## Ca3Ge2As4 [P21/c], Si on As's site, site 4e at 0.49 0.2 0.77
r2SCAN with HSE06 band edges results
number of unpaired electrons in the 0 charge state: 1
number of unpaired electrons in the -1 charge state: 0.00

## YB6 [Pm-3m], dilute Ti atom occupying an Y lattice site (Ti(Y))
r2SCAN results
remark: with a chemical potential of -3.23 eV for the replaced atom
ΔH_sol (elemental solute reference): -0.33 eV